bond scission in adsorbed SiH3CH3 yielding SiH2CH3* + H* on the Ni/Si termination of NiSi(010) (Miller indices for b < a < c) | r2SCAN+rVV10//rev-vdW-DF2 (remark: the same calculation in rev-vdW-DF2 missed its lab check; the barrier may be too low, as DFT didn't follow the whole path) | activation energy (Ea) relative to the adsorbed reactant state 0.18 eV | ETS relative to the gas-phase reactant -0.89 eV
CCHCC adsorbed on Si-terminated HfSi(210) (axes b < c < a) | r2SCAN+rVV10//rev-vdW-DF2 (remark: the same calculation in rev-vdW-DF2 missed its lab check) | ΔEf [CH4(g)/H2(g) reference] 6.60 eV
zinc-blende GaAs (F-43m), As on Ga's site next to S on As's site, charge +1, C3v symmetry, local vibrational mode: the only one, 2-fold degenerate | DFT (r2SCAN) | KE(defect S)/KE(mode) 0.77 | fraction of the mode's kinetic energy on a Ga atom 2.35 Å from the defect's S atom (largest fraction among 3 such atoms) 0.06 | 2nd highest kinetic energy distribution (KED) fraction among the 3 gallium atoms 2.35 Å from the defect's sulfur 0.06 | squared amplitude of the normalised mass-weighted eigenvector on a Ga atom 2.35 Å from the defect S, 3rd largest of 3 such values 0.05
3C-SiC (No. 216), H_i-C_Si pair, 3C polytype, charge 0, C3v symmetry, local vibrational mode: the highest of 5, mainly a stretch of C-H | PBEsol at r2SCAN's lattice (remark: rough, as the stretch pulls hard on its neighbours) | harm. freq. 2740 cm⁻¹
wurtzite AlN (P63mc), Ga on Al's site next to a vacancy of Al, net spin 1 μB at charge -2 and 0 μB at charge -3, in a metastable form at charge -2 | hybrid DFT (HSE06) | (-2/-3) triple acceptor level above the valence band 2.84 eV | (-2/-3) triple acceptor level below the conduction band 2.75 eV
P42/nmc ZrO2 containing 3.12 cation% Sr, compensating O vacancies on 1.56% and further uncompensated O vacancies on 1.56% of the O sites, zero pressure, one Zr31SrO62 SQS | hybrid DFT (HSE06) (remark: the same calculation in r2SCAN+rVV10 missed its lab check) | average low-frequency dielectric constant at constant strain 61.5 | smallest principal component of the clamped static dielectric tensor 21.7 | middle eigenvalue of the static dielectric tensor at fixed strain 71.2 | highest principal static relative permittivity at constant strain 91.8
SiO2 on 4H-SiC(1-100), interstitial H (charge -1; 1.2 Å into the amorphous SiO2 from the interface; nearest its centre are H at 0.0 Å, O at 1.0 Å and O at 1.5 Å) in a stack | PBEsol on HSE06 geometries (remark: atoms' shifts narrowly missed their lab check; one small model of the interface; its carriers may lie in a trap of the stack's own; atoms move off their sites; the H stays a proton, with its electrons on the stack's own atoms) | defect-induced O 1s BE shift without final-state effects (one atom 3.1 Å from the defect center, lower signed value of the 2 site types there) -0.69 eV | defect-induced initial-state O 1s binding-energy shift for one atom 3.1 Å from the defect center (higher-valued of 2 site types at that distance) -0.32 eV | defect-induced initial-state O 1s core-level shift for one atom 3.3 Å from the defect center -0.93 eV | defect-induced initial-state Si 2p core-level shift for one atom 3.5 Å from the defect center -0.35 eV
Ti-decorated Σ5 (310)[001] symmetric tilt grain boundary in bcc W, dopant on W site, 1.26 dopant atoms/nm² | LAK + Landauer transport (remark: the same calculation in r2SCAN missed its lab check on pure metals' clean boundaries; the solute hardly binds there; the solute's site lies off the boundary plane; may not be converged) | ΔRA relative to the clean boundary 0.1 fΩ m² | area-specific resistance 1.39 fΩ m² | mean probability of electron backscattering at the interface 51.5 % | Landauer G/A 0.3710 ×10¹⁵ S/m²
In-Ga-O in the amorphous phase (In:Ga at. ratio 2:1), Ga atom (bonded to 5 O; 1.85 Å from the defect) at an O vacancy (charge 0; the missing O was bonded to 2 In and 2 Ga; nearest metals In at 1.8 Å, Ga at 1.8 Å, In at 2.1 Å, Ga at 2.3 Å and Ga at 3.7 Å) | DFT (r2SCAN) (remark: not checked against measurements; a learned potential made the glass; with the core hole its sign may differ) | Ga 1s XPS binding energy shift (initial-state approximation) referenced to the mean of all Ga sites in the defect-free film 0.05 eV | defect-induced initial-state shift in the Ga 1s binding energy of the same atom 0.26 eV
hydroxylated α-cristobalite SiO2(101) (single silanols, 4.9 OH/nm²), gain peak (mostly the O-H stretch of OH bonded to Si) in the infrared difference spectrum (after less before, reacting groups only, field normal to the surface, 20 cm-1 line width) of the step Hf-O-H* + TiCl4 → Hf-O-TiCl3* + HCl (earlier: HfCl4 binds at O-H and loses Cl as HCl, then H2O replaces the grafted group's Cl with OH, releasing HCl (three times)), 1.6 nm² surface cell | r2SCAN+rVV10 (remark: not checked against measurements; the product may have lower forms) | increase in infrared intensity per cell (equivalent single line of the same height) 1.4 km/mol
GaF3(01-12) at its sixfold site, reaction Ga(NMe2)2* + F* → Ga vacancy + GaF(NMe2)2(g) at a top Ga atom (originally bonded to 6 F), 2.01 nm² cell | r2SCAN+rVV10 (remark: not checked against measurements; a state may be metastable) | E_des(etch product) 4.83 eV
hydroxylated α-Al2O3(0001), with 15.3 bridging OH per nm², band of the bend of OH bonded to two Al and Ti (mixed with the bend of OH bonded to two Al; the 4th highest in wavenumber of 4 such; one mode per cell) at the reacting site after the step O-SiMe3* + TiCl4 → O-TiCl3* + SiMe3Cl (earlier: SiMe3(NMe2) binds at O-H and loses NMe2 as HNMe2), 1.4 nm² cell | r2SCAN+rVV10 (remark: such values missed their lab check in r2SCAN+rVV10; the product may have lower forms) | harm. freq. 872 cm⁻¹
A-La2O3, H_i-H_i pair, charge 0, C2h symmetry, local vibrational mode: the 3rd highest of 4, mainly a rattling of the whole H2 molecule | HSE06 at r2SCAN's lattice | harm. freq. 712 cm⁻¹
Si2N2O (Cmc21), Co on Si's site, charge 0, spin 5/2, about C1 symmetry, nucleus: Si with 1 O at 1.62 Å and 3 N at 1.71 to 1.73 Å, 2.98 Å from the atom with the most spin | DD-PBE0 on HSE06 geometries (remark: the isotropic part lacks core polarization) | isotropic HFCC of ²⁹Si -0.85 MHz | ²⁹Si anisotropic hyperfine parameter b (with A∥ = a + 2b) -0.64 MHz
Ag interstitial in a-LaAlO3, most stable site in each amorphous cell, cell-averaged | r2SCAN+rVV10 on r2SCAN geometries (remark: not checked against measurements; a learned potential made the glass) | (+1/-1) transition level above the valence band 3.03 eV
MoS2 monolayer in which one upper S atom in 16 is vacant, etch step PF3(g) → F (on 2 Mo) + PF2 (near the surface, with no covalent bond to it) (PF3 breaking its P-F bond), cell area 1.40 nm² | HSE06-D3(BJ)//r2SCAN+rVV10 (remark: its k-points omit Γ, so the gap may be too wide) | computed thin-slab bandgap (before the etch step, surface states included) 1.68 eV | slab HOMO energy vs. vacuum before the reaction step -6.28 eV | vacuum-aligned LUMO level of the starting slab -4.60 eV | computed E_gap (thin slab, incl. surface states, TS) 1.08 eV | computed E_gap (thin slab, incl. surface states, products adsorbed) 1.48 eV
bare Al(111), ordered monolayer of the carboxylic acid C9H18O2 (R-COOH → RCOO* + ½ H2, R = octyl), 4.15 molecules per nm², 2 per cell | rev-vdW-DF2 (remark: not checked against measurements; a thicker slab binds a little more weakly) | ΔE_rxn per molecule (vs uncoated surface + gas, negative if favourable) -2.38 eV | monolayer formation energy per unit area from the uncoated surface and the gas (negative if favourable) -9.9 eV/nm²
amorphous In-Ga oxide (In:Ga = 1:2), O atom (bonded to 3 In; 3.22 Å from the defect) at an O vacancy holding two H (charge +2; as one H on metal and a hydroxyl; the missing O was bonded to 2 Ga; nearest metals Ga at 1.8 Å, Ga at 2.0 Å, Ga at 2.7 Å, In at 3.3 Å and In at 3.5 Å) | DFT (r2SCAN) (remark: not checked against measurements; a learned potential made the glass; without the cell's charged background, about 0.2 eV higher per unit of positive charge; with the core hole its sign may differ) | O 1s XPS binding energy shift (initial-state approximation) referenced to the mean of all O sites in the defect-free film -0.33 eV | defect-induced initial-state shift in the O 1s binding energy of the same atom 0.09 eV
the aqueous reaction S(O)2(OH)(OOH) + SiH(OH)(SiH3)2 → H2SO4 + Si(OH)2(SiH3)2, undissociated molecules at 1 mol/L in pure water, no explicit solvent | ωB97M-V/SMD//B3LYP-D4 (remark: checked against only a few measurements) | free energy of reaction ΔGr (T = 25 °C) -453.2 kJ mol⁻¹ | ΔrE (electronic) -461.0 kJ mol⁻¹
tetragonal HfO2, point defect Ni_Hf, atoms exchanged with reservoirs of the pure elements | hybrid DFT (HSE06) (remark: a hybrid suits this metal reservoir poorly; not checked against measurements) | formation energy with the Fermi level at midgap 7.05 eV | favoured charge state with the Fermi energy at the middle of the band gap -2 e | defect formation energy at the valence band maximum (q = +5) 1.87 eV | defect formation energy at the valence band maximum (q = +4) 3.41 eV | defect formation energy at the valence band maximum (q = +3) 5.00 eV | defect formation energy at the valence band maximum (q = -1) 11.53 eV
β-Si3N4, Hf_Si-Hf_Si pair, charge -1, spin 1/2, about C1 symmetry, nucleus: Hf with 5 N at 1.98 to 2.79 Å, part of the defect and with the most spin, mean of 2 alike | hybrid DFT (HSE06) | atomic spin population (Voronoi partitioning) 0.285 electrons | PAW-sphere s spin population of the atom 0.003 electrons | spin-up minus spin-down p occupation in the atom's PAW sphere 0.009 electrons | d-orbital spin population in the atom's PAW sphere 0.192 electrons
HfZrO4 (No. 7), Y_Zr-F_O pair, ordered alloy, ground-state structure in each charge state | DD-r2SCAN (remark: not checked against measurements) | defect relaxation volume for q = 0 6.1 Å^3 | rate of change of formation energy with (001) in-plane biaxial tensile strain at charge 0 -106 meV/% | strain coefficient of the formation energy for uniaxial stress along [100], tension positive, charge state q = 0 -31 meV/%
Ta-doped α-Ga2O3 (space group R-3c), 1.56% Ta on the Ga sublattice, 6.5×10²⁰ cm⁻³, periodic neutral doping, host r2SCAN lattice, site symmetry 1, without spin-orbit coupling | LAK on r2SCAN geometries (remark: not checked against measurements; another form is close in energy, and other methods may prefer it; one dopant per cell can't show mixed charge states) | number of delocalised electrons contributed per dopant 1
ZnO:Be (P6₃mc) with [Be] = 5.9×10²⁰ cm⁻³ (1.39% of Zn sites), neutral dopants in a periodic supercell, undoped r2SCAN lattice parameters | DFT (r2SCAN) (remark: not checked against measurements) | mean normal strain (εxx + εyy + εzz)/3 on freeing the cell -0.242 % | lattice strain parallel to c on releasing the cell constraint -0.238 % | lattice strain ε⊥c for an unconstrained cell -0.244 % | Δa/a per unit doping concentration -4.12 Å^3 | computed shift in band-gap energy when only the dopants' lattice strain is included 0.011 eV
anation of [Ce(H2O)8]³⁺ by C2H3O3⁻ in aqueous medium to yield [Ce(C2H3O3)(H2O)7]²⁺ and H2O, ligand, in any protonation state: glycolate | LC-ωPBE-D3(BJ)/SMD//B3LYP-D4 with no outer waters (remark: the same calculation in ωB97M-V/SMD missed its lab check; the method's mean absolute error on like measurements is 10.4 log units) | binding constant expressed as log10 K at 25 °C 4.7
an antiparallel bilayer of CdI2-type ZnCl2 on PtS2 midway between AbC AcB and AbC BaC stacking, sites lettered from the bottom, anions in capitals, strained to a common lattice | r2SCAN+rVV10 (remark: not checked against measurements) | stacking energy with respect to AbC AcB 11.88 meV per unit cell | interlayer distance between facing atomic planes 3.204 Å | electrostatic potential difference (vacuum above minus vacuum below) 130.7 mV
hydrogen interstitial (H_i) in amorphous Ga-Zn oxide with Ga:Zn = 1:5, model 4 (150 atoms/cell) | DD-PBE0 + transition-state theory with r2SCAN prefactors (remark: a learned potential made the glass; the activation energy is too high, to judge by measurements) | common logarithm of the defect's diffusion coefficient in cm² s⁻¹, charge state +1, 100 °C -15.9
zircon (ZrSiO4), V_O-N_O pair, charge +2, spin 1/2, about Cs symmetry, nucleus: O with 1 Si at 1.63 Å and 2 Zr at 2.13 to 2.31 Å, 2.72 Å from the atom with the most spin, mean of 2 alike | r2SCAN on HSE06 geometries (remark: in a test radical the isotropic part was over 25% off the all-electron value) | ¹⁷O isotropic hyperfine coupling constant -13.9 MHz | ¹⁷O dipolar hyperfine coupling T (A∥ = a_iso + 2T) -5.92 MHz
hydroxylated monoclinic ZrO2(001) surface (7.5 bridging OH/nm²), Ti atom (in C9H21O3Ti; bonded to 3 O, and to 3 O of the surface) of the adsorbed product of the step O-H* + Ti(OiPr)4 → O-Ti(OiPr)3* + iPrOH, surface concentration Γ = 0.93 nm⁻² | r2SCAN on r2SCAN+rVV10 geometries (remark: the product may have lower forms) | initial-state Bader charge of Ti (no core hole) 2.30 e | QTAIM charge of Ti in the presence of the core hole, including the hole's charge 2.08 e | change in adsorbate Bader electron population from the ground state to the core-hole state (overestimates electron transfer) 0.44
diamond (C), S_C-Be_C pair, charge -1, spin 1/2, about Cs symmetry, nucleus: C with 3 C at 1.51 Å and 1 Be at 1.61 Å, 2.54 Å from the atom with the most spin | r2SCAN on HSE06 geometries | atomic spin population (Voronoi partitioning) 0.024 electrons
SnO2(110) (rutile, initially clean) following 1:2 O-to-Br exchange of 7.0 O/nm², 1.29 nm² supercell | r2SCAN+rVV10 (remark: a rebuilt layer, which a real surface needn't reach; sensitive to the slab's thickness) | highest occupied energy level in the top half of the slab with respect to vacuum -7.29 eV | lowest empty level of the top half of the slab, measured from vacuum -5.65 eV
dissociation of adsorbed MoOCl3 into adsorbed MoOCl2 and Cl on CH3-precovered Mo(110) (7.1 CH3 per nm²), supercell area of 1.12 nm² | rev-vdW-DF2 (remark: this method missed its lab check on clean surfaces' barriers; the layer rearranges into a higher form than its reference, and a lower one may exist; the barrier may be too high, as the path starts above the reactants' lowest state; the saddle has no imaginary mode on a rigid slab; an earlier saddle may be higher) | activation energy (Ea) relative to the adsorbed reactant state 1.09 eV